Formula; Functional; Remark; Adsorption energy, with more negative values meaning stronger binding [eV]; E_f [reference phases: Al(s), CH4(g), H2(g)] [eV]
Al(CH3)3 adsorbed on the Rh(211) surface; optB88-vdW//rev-vdW-DF2; "the same calculation in rev-vdW-DF2 missed its lab check; some starts fell apart, so it may be short-lived"; -2.24; -0.42